{"formula": "hydrolysis of the Si–C bond of Si(OSiH3)(OH)2-CH3 (a low-k organosilicate cluster model) in aqueous solution", "case": "3 further explicit waters, in pure water, associative path", "xc": "PBE0-D3(BJ)/SMD//B3LYP-D4", "remark": "this method missed its lab check; in ωB97M-V/SMD it lies below a neighboring minimum, so is no barrier from that side", "Gibbs activation energy ΔG‡ of TS1 measured from the separate reactants (2 H transfers with formation of the Si-O bond, 25 °C) [kJ mol⁻¹]": 96.1}
{"formula": "Si(OH)3-NHSiF3 + H2O reaction in aqueous solution (Si–N cleavage, silicon nitride cluster model)", "case": "3 further explicit waters, in pure water, associative path", "xc": "PBE0-D3(BJ)/SMD//B3LYP-D4", "remark": "this method missed its lab check; in ωB97M-V/SMD it lies below a neighboring minimum, so is no barrier from that side", "Gibbs activation energy ΔG‡ of TS1 measured from the separate reactants (2 H transfers with formation of the Si-O bond, 25 °C) [kJ mol⁻¹]": 75.2}
{"formula": "reaction of HF2⁻ with the SiGe oxide model cluster GeF3-OSiH3 in water that breaks the Ge–O bond", "case": "3 further explicit waters, etchant at 1 mol/L, associative path", "xc": "ωB97M-V/SMD//B3LYP-D4", "remark": "this method missed its lab check; no saddle was found, so a constrained structure stands in for it; in ωB97M-V/SMD it lies below a neighboring minimum, so is no barrier from that side", "G_rel of the 1st TS (forming Ge–F bond, 25 °C, zero at separated reactants) [kJ mol⁻¹]": 27.5}
{"formula": "aqueous oxidation of the Si-Si bond of SiH(OH)-SiH2 in the ring SiH(OH)(SiH2)3 (a cluster model of amorphous silicon) by peracetic acid", "case": "3 further explicit waters, etchant at 1 mol/L, multistep oxidation", "xc": "ωB97M-V/C-PCM//B3LYP-D4", "remark": "this method missed its lab check; in ωB97M-V/SMD it lies below a neighboring minimum, so is no barrier from that side", "activation free energy ΔG‡ from the isolated reactants to TS1 at 25 °C (H transfer with formation of the Si-O bond) [kJ mol⁻¹]": 66.3}
{"formula": "Ge-H scission by HF2⁻ (aq., Ge(SiH3)F2-H cluster for SiGe)", "case": "3 further explicit waters, etchant at 1 mol/L, associative path", "xc": "ωB97M-V/SMD//B3LYP-D4", "remark": "this method missed its lab check; no saddle was found, so a constrained structure stands in for it", "G_rel of the 1st TS (forming Ge–F bond, 25 °C, zero at separated reactants) [kJ mol⁻¹]": 10.8}
{"formula": "Si–O bond cleavage in Si(OSiH3)2F-OSiH3 (a cluster model of SiO2) by H2PO4⁻ in aqueous solution", "case": "3 further explicit waters, etchant at 1 mol/L, associative path", "xc": "PBE0-D3(BJ)/SMD//B3LYP-D4", "remark": "this method missed its lab check; in ωB97M-V/SMD it lies below a neighboring minimum, so is no barrier from that side", "G_rel of the 1st TS (forming Si–O bond, 25 °C, zero at separated reactants) [kJ mol⁻¹]": 37.4}
{"formula": "Si–O bond cleavage in SiH3–OSiH3 (hydrogen silsesquioxane cluster model) by F⁻ in aqueous solution", "case": "3 further explicit waters, etchant at 1 mol/L, associative path", "xc": "ωB97M-V/SMD//B3LYP-D4", "remark": "this method missed its lab check; no saddle was found, so a constrained structure stands in for it", "G_rel of the 1st TS (forming Si–F bond, 25 °C, zero at separated reactants) [kJ mol⁻¹]": 55.7, "ΔG(isolated reactants → transition state 2) for cleavage of the Si–O bond at 25 °C [kJ mol⁻¹]": 68.2}
{"formula": "H2SO4-assisted hydrolysis of the Si–N bond in the silicon nitride cluster model Si(NH2)2F-NHSiH3 in aqueous solution", "case": "3 further explicit waters, etchant at 1 mol/L, its parts already together, associative path", "xc": "ωB97M-V/C-PCM//B3LYP-D4", "remark": "this method missed its lab check; in ωB97M-V/SMD it lies below a neighboring minimum, so is no barrier from that side", "G_rel of the 1st TS (forming Si–O bond, 25 °C, zero at separated reactants) [kJ mol⁻¹]": 2.8, "ΔG(isolated reactants → H-transfer TS4) at 25 °C [kJ mol⁻¹]": -77.2, "Gibbs energy of the eighth transition state relative to the separated reactants (H transfer, 25 °C) [kJ/mol]": -102.3}
{"formula": "aqueous oxidation of the Si-Si bond of SiH2(OH)-SiH2PH2 (a cluster model of phosphorus-doped silicon) by H2O2", "case": "3 further explicit waters, etchant at 1 mol/L, multistep oxidation", "xc": "LC-ωPBE-D3(BJ)/SMD//B3LYP-D4", "remark": "this method missed its lab check; in ωB97M-V/SMD it lies below a neighboring minimum, so is no barrier from that side", "activation free energy ΔG‡ from the isolated reactants to TS1 at 25 °C (H transfer with formation of the Si-O bond) [kJ mol⁻¹]": 76.2}
{"formula": "germanium–hydrogen bond cleavage by HF in aqueous media for germanium modeled as a GeH(GeH3)F–H cluster", "case": "3 further explicit waters, etchant at 1 mol/L, associative path", "xc": "ωB97M-V/C-PCM//B3LYP-D4", "remark": "this method missed its lab check; in ωB97M-V/SMD it lies below a neighboring minimum, so is no barrier from that side", "Gibbs activation energy ΔG‡ of TS1 measured from the separate reactants (2 H transfers with formation of the Ge-F bond, 25 °C) [kJ mol⁻¹]": 52.5}
{"formula": "aqueous-phase H2O2 oxidation of the Si-Si bond in SiH2-Si on a silicon (100) surface modeled by an edge of a ten-atom silicon cage with H termination", "case": "3 further explicit waters, etchant at 1 mol/L, multistep oxidation", "xc": "LC-ωPBE-D3(BJ)/SMD//B3LYP-D4", "remark": "this method missed its lab check; in ωB97M-V/SMD it lies below a neighboring minimum, so is no barrier from that side", "Gibbs activation energy ΔG‡ of TS1 measured from the separate reactants (2 H transfers with formation of the Si-O bond, 25 °C) [kJ mol⁻¹]": 108.4}
{"formula": "Ge–Si bond cleavage in Ge(SiH3)2(OH)-SiH3 (a cluster model of SiGe) by OH⁻ in aqueous solution", "case": "3 further explicit waters, etchant at 1 mol/L, direct path with no adduct", "xc": "ωB97M-V/SMD//B3LYP-D4", "remark": "this method missed its lab check; no saddle was found, so a constrained structure stands in for it", "Gibbs free energy of the first transition state (Ge–O formation, Ge–Si cleavage and H transfer) relative to the separated reactants at 25 °C [kJ mol⁻¹]": 87.3}
{"formula": "SiF3-NHSiH3 + NH3 reaction in water (Si–N bond breaking, silicon nitride cluster model)", "case": "3 further explicit waters, etchant at 1 mol/L, associative path", "xc": "LC-ωPBE-D3(BJ)/SMD//B3LYP-D4", "remark": "this method missed its lab check; no saddle was found, so a constrained structure stands in for it; in ωB97M-V/SMD it lies below a neighboring minimum, so is no barrier from that side", "activation free energy ΔG‡ from the isolated reactants to TS1 at 25 °C (H transfer with formation of the Si-O bond) [kJ mol⁻¹]": 30.9}
{"formula": "wet chemical oxidation of the Si-Si bond in silicon (cluster model Si(SiH3)F2-SiH3) by aqueous HO2⁻", "case": "3 further explicit waters, etchant at 1 mol/L, multistep oxidation", "xc": "PBE0-D3(BJ)/SMD//B3LYP-D4", "remark": "this method missed its lab check; no saddle was found, so a constrained structure stands in for it", "G_rel of the 1st TS (forming Si–O bond, 25 °C, zero at separated reactants) [kJ mol⁻¹]": 24.4}
{"formula": "Si–O bond cleavage in SiH(OSiH3)2–OSiH3 (hydrogen silsesquioxane cluster model) by F⁻ in aqueous solution", "case": "3 further explicit waters, etchant at 1 mol/L, associative path", "xc": "ωB97M-V/C-PCM//B3LYP-D4", "remark": "this method missed its lab check; in ωB97M-V/SMD it lies below a neighboring minimum, so is no barrier from that side", "G_rel of the 1st TS (forming Si–F bond, 25 °C, zero at separated reactants) [kJ mol⁻¹]": 35.8}
{"formula": "neutral aqueous hydrolysis of SiH3-F at the Si–F bond", "case": "3 further explicit waters, in pure water, associative path", "xc": "LC-ωPBE-D3(BJ)/SMD//B3LYP-D4", "remark": "this method missed its lab check; no saddle was found, so a constrained structure stands in for it; in ωB97M-V/SMD it lies below a neighboring minimum, so is no barrier from that side", "G_rel of the 1st TS (forming Si–O bond, 25 °C, zero at separated reactants) [kJ mol⁻¹]": 19.4}
{"formula": "aqueous cleavage of the Sn-O bond of Sn(CH3)(OH)2-OSn(OH)2CH3 (a cluster model of a tin-oxo resist) by H2PO4⁻", "case": "3 further explicit waters, etchant at 1 mol/L, a path on which the metal first binds the new group", "xc": "PBE0-D3(BJ)/SMD//B3LYP-D4", "remark": "this method missed its lab check; the vibrations don't confirm a saddle; includes the metal's uptake of water; the metal may hold too few waters; forms with a further bridge, which can be much lower, were left out", "G_rel of the 1st TS (forming Sn–O bond, 25 °C, zero at separated reactants) [kJ mol⁻¹]": -4.6}
{"formula": "Si–O bond cleavage in SiH2(OSiH3)–OSiH3 (HSQ cluster model) by H2O in aqueous solution", "case": "3 further explicit waters, in pure water, associative path", "xc": "ωB97M-V/SMD//B3LYP-D4", "remark": "this method missed its lab check; in ωB97M-V/SMD it lies below a neighboring minimum, so is no barrier from that side; the vibrations don't confirm a saddle", "G_rel of the 1st TS (forming Si–O bond, 25 °C, zero at separated reactants) [kJ mol⁻¹]": 39.9}
{"formula": "the aqueous cleavage of the Si-Ge bond of SiH2(GeH3)-GeH3 (a cluster model of SiGe) by water (helped by F⁻)", "case": "3 further explicit waters, etchant at 1 mol/L, direct path with no adduct", "xc": "ωB97M-V/C-PCM//B3LYP-D4", "remark": "this method missed its lab check; no saddle was found, so a constrained structure stands in for it", "Gibbs free energy of the first transition state (Si–O formation, Si–Ge cleavage and H transfer) relative to the separated reactants at 25 °C [kJ mol⁻¹]": 80.4}
{"formula": "HF2⁻-induced rupture of the Ge–Ge bond in the model germanium cluster GeH2(GeH3)-GeH3 in water with NH4⁺ present", "case": "3 further explicit waters, etchant at 1 mol/L, its parts already together, direct path with no adduct", "xc": "LC-ωPBE-D3(BJ)/SMD//B3LYP-D4", "remark": "this method missed its lab check; no saddle was found, so a constrained structure stands in for it; in ωB97M-V/SMD it lies below a neighboring minimum, so is no barrier from that side", "free energy of the first transition state (Ge–F bond formation, Ge–Ge bond breaking and hydrogen transfer) with respect to the isolated reactants at 25 °C [kJ mol⁻¹]": 166.5, "Gibbs energy at 25 °C of the second transition state, where the germanium–fluorine bond forms, referenced to infinitely separated reactants [kJ mol⁻¹]": 165.1}
{"formula": "the aqueous oxidation of the Si-H bond of Si(GeH3)2(OH)-H (a cluster model of SiGe) by H2O2", "case": "3 further explicit waters, etchant at 1 mol/L, multistep oxidation", "xc": "ωB97M-V/C-PCM//B3LYP-D4", "remark": "this method missed its lab check; in ωB97M-V/SMD it lies below a neighboring minimum, so is no barrier from that side", "activation free energy ΔG‡ from the isolated reactants to TS1 at 25 °C (H transfer with formation of the Si-O bond) [kJ mol⁻¹]": 81.9}
{"formula": "breaking of the silicon-silicon bond in Si(SiH3)2F-SiH3 (a molecular model of silicon) by liquid water", "case": "3 further explicit waters, in pure water, associative path", "xc": "ωB97M-V/C-PCM//B3LYP-D4", "remark": "this method missed its lab check; in ωB97M-V/SMD it lies below a neighboring minimum, so is no barrier from that side", "Gibbs activation energy ΔG‡ of TS1 measured from the separate reactants (2 H transfers with formation of the Si-O bond, 25 °C) [kJ mol⁻¹]": 83.3}
{"formula": "splitting of the Ge-Ge bond by HF under aqueous conditions in the GeH(GeH3)F-GeH3 cluster representing germanium", "case": "3 further explicit waters, etchant at 1 mol/L, associative path", "xc": "ωB97M-V/SMD//B3LYP-D4", "remark": "this method missed its lab check; in ωB97M-V/SMD it lies below a neighboring minimum, so is no barrier from that side", "Gibbs activation energy ΔG‡ of TS1 measured from the separate reactants (2 H transfers with formation of the Ge-F bond, 25 °C) [kJ mol⁻¹]": 43.5, "Gibbs free energy of TS2 (Ge–Ge bond cleavage) relative to the separated reactants at 25 °C [kJ mol⁻¹]": 144.0, "G_rel of the 3rd TS (2 H transfers, T = 25 °C, separated reactants as reference) [kJ mol⁻¹]": 141.7}
{"formula": "aqueous-phase reaction of HF plus H3O⁺ with the titanium silicate model cluster Ti(OH)3–OSi(OH)3 that breaks the Ti–O bond", "case": "3 further explicit waters, etchant at 1 mol/L, its parts already together, a path on which the metal first binds the new group", "xc": "ωB97M-V/SMD//B3LYP-D4", "remark": "this method missed its lab check; in ωB97M-V/SMD it lies below a neighboring minimum, so is no barrier from that side; includes the metal's uptake of water; the metal may hold too few waters; forms with a further bridge, which can be much lower, were left out", "activation free energy ΔG‡ from the isolated reactants to TS1 at 25 °C (H transfer with formation of the Ti-F bond) [kJ mol⁻¹]": -14.8}
{"formula": "aqueous cleavage of the Ge-H bond of GeH(GeH3)2-H (a cluster model of germanium) by OH⁻ with N(CH3)4⁺", "case": "3 further explicit waters, etchant at 1 mol/L, its parts already together, direct path with no adduct", "xc": "LC-ωPBE-D3(BJ)/SMD//B3LYP-D4", "remark": "this method missed its lab check; no saddle was found, so a constrained structure stands in for it", "G_rel of the first TS (Ge-O forming, Ge-H breaking) at 25 °C, referenced to the free reactants [kJ mol⁻¹]": 111.6}
{"formula": "aqueous oxidation of the Si-P bond of SiH2(OH)-PH2 (a cluster model of phosphorus-doped silicon) by H2O2", "case": "3 further explicit waters, etchant at 1 mol/L, multistep oxidation", "xc": "ωB97M-V/SMD//B3LYP-D4", "remark": "this method missed its lab check; in ωB97M-V/SMD it lies below a neighboring minimum, so is no barrier from that side", "activation free energy ΔG‡ from the isolated reactants to TS1 at 25 °C (H transfer with formation of the Si-O bond) [kJ mol⁻¹]": 75.4}
{"formula": "Sn–O bond cleavage in Sn(OH)3-OSn(OH)3 (a cluster model of SnO2) by F⁻ in aqueous solution", "case": "no further explicit waters, etchant at 1 mol/L, a path on which the metal first binds the new group", "xc": "r²SCAN-D4/SMD//B3LYP-D4", "remark": "this method missed its lab check; in ωB97M-V/SMD it lies below a neighboring minimum, so is no barrier from that side; includes the metal's uptake of water; the metal may hold too few waters; with so few waters the separated reactants lie too high, so the etchant seems too reactive; forms with a further bridge, which can be much lower, were left out", "G_rel of the 1st TS (forming Sn–F bond, 25 °C, zero at separated reactants) [kJ mol⁻¹]": -62.0}
{"formula": "Ge–O bond cleavage in Ge(OH)F2-OGe(OH)3 (a cluster model of GeO2) by OH⁻ in aqueous solution", "case": "3 further explicit waters, etchant at 1 mol/L, associative path", "xc": "LC-ωPBE-D3(BJ)/SMD//B3LYP-D4", "remark": "this method missed its lab check; in ωB97M-V/SMD it lies below a neighboring minimum, so is no barrier from that side", "G_rel of the 1st TS (forming Ge–O bond, 25 °C, zero at separated reactants) [kJ mol⁻¹]": -16.1, "free energy of the hydrogen-transfer transition state TS2 with respect to the isolated reactants at 25 °C [kJ mol⁻¹]": -13.4, "G_rel of the 3rd TS (2 H transfers, T = 25 °C, separated reactants as reference) [kJ mol⁻¹]": -31.4}
{"formula": "oxidative attack of H2O2 on the Si–Ge bond of the SiH3–GeH3 cluster model of SiGe in water", "case": "3 further explicit waters, etchant at 1 mol/L, multistep oxidation", "xc": "LC-ωPBE-D3(BJ)/SMD//B3LYP-D4", "remark": "this method missed its lab check; in ωB97M-V/SMD it lies below a neighboring minimum, so is no barrier from that side", "Gibbs activation energy ΔG‡ of TS1 measured from the separate reactants (2 H transfers with formation of the Si-O bond, 25 °C) [kJ mol⁻¹]": 101.9}
{"formula": "reaction Ge(OH)3-GeH3 + H2O (Ge-Ge cleavage, aqueous, Ge cluster model)", "case": "3 further explicit waters, in pure water, associative path", "xc": "PBE0-D3(BJ)/SMD//B3LYP-D4", "remark": "this method missed its lab check; in ωB97M-V/SMD it lies below a neighboring minimum, so is no barrier from that side", "Gibbs activation energy ΔG‡ of TS1 measured from the separate reactants (2 H transfers with formation of the Ge-O bond, 25 °C) [kJ mol⁻¹]": 77.2}
{"formula": "the aqueous cleavage of the Ge-O bond of GeCl3-OGeH3 (a cluster model of GeO2) by HF2⁻", "case": "3 further explicit waters, etchant at 1 mol/L, associative path", "xc": "ωB97M-V/C-PCM//B3LYP-D4", "remark": "this method missed its lab check; no saddle was found, so a constrained structure stands in for it", "G_rel of the 1st TS (forming Ge–F bond, 25 °C, zero at separated reactants) [kJ mol⁻¹]": 50.0}
{"formula": "aqueous Si–Cl bond breaking by H2O with HF as promoter in Si(SiH3)3–Cl (cluster model for Si following halogen-based etching)", "case": "3 further explicit waters, etchant at 1 mol/L, associative path", "xc": "LC-ωPBE-D3(BJ)/SMD//B3LYP-D4", "remark": "this method missed its lab check; the vibrations don't confirm a saddle", "G_rel of the 1st TS (forming Si–O bond, 25 °C, zero at separated reactants) [kJ mol⁻¹]": 38.1}